{"compound": "Ba₁₂IrAg₆", "space_group": "R-3", "method": "DFT-r2SCAN", "average QTAIM atomic volume of Ba [Å3]": 40.0, "average QTAIM atomic volume of Ir [Å3]": 46.4, "average QTAIM atomic volume of Ag [Å3]": 56.2}
{"compound": "Na₂BaU₂O₇", "space_group": "I4/mmm", "method": "r²SCAN+U", "modulus of rigidity [GPa]": 47.9, "elastic modulus (E) [GPa]": 122, "Poisson ratio": 0.28, "density [g/cm^3]": 6.71, "bulk modulus (K) [GPa]": 80.7, "universal anisotropy index (5G_V/GR + KV/KR − 6)": 0.80}
{"compound": "Au₈Zn₂Al", "space_group": "C2/m", "method": "DFT-r2SCAN", "Re(ε) at 633 nm": -15, "imaginary part of the dielectric function at 633 nm": 13}
{"compound": "Ba2Pt5Ag5", "space_group": "Pmmm", "method": "DFT-r2SCAN", "CIELAB lightness L*": 79, "colour parameter a*": 0.00, "yellowness (b*)": 2, "chroma in the CIE L*a*b* colour space": 2}
{"compound": "Ba₅SiBi₂", "space_group": "Pnma", "method": "r²SCAN+rVV10", "me*[010] [mₑ]": 0.56, "c-axis electron effective mass [mₑ]": 0.91, "me* along a [mₑ]": 1.2}
{"compound": "Rb₂TlTiI₆", "space_group": "P-1", "method": "r²SCAN+U+rVV10", "electron effective mass mn* (density of states) [mₑ]": 6.9, "effective density of states in the conduction band at room temperature [cm⁻³]": 4.6e+20, "energy difference from the first conduction band to the next with the same spin [eV]": 0.02, "valence-band hole effective mass [mₑ]": 3.5, "DOS effective mass m*_DOS (holes) [mₑ]": 7.0, "valence-band effective DOS at room temperature [cm⁻³]": 4.6e+20}
{"compound": "ZnGa2TeS3", "space_group": "P1", "method": "DFT-r2SCAN", "Bader partial charge averaged over Zn sites [e]": 0.87, "Bader partial charge averaged over Ga sites [e]": 1.16, "Bader partial charge averaged over Te sites [e]": -0.44, "Bader partial charge averaged over S sites [e]": -0.92}
{"compound": "C₁₄H₁₀ClN₃S", "space_group": "P-1", "method": "r²SCAN+rVV10", "sulfur electric field gradient (Vzz) [×10²¹ V/m²]": 22.5, "asymmetry parameter η of the S EFG tensor": 0.38, "abs(CQ) for S [MHz]": 37.7, "position of the highest-frequency peak in the sulfur NQR spectrum [MHz]": 19.3, "chlorine electric field gradient (Vzz) [×10²¹ V/m²]": 35.3, "asymmetry parameter η of the Cl EFG tensor": 0.13}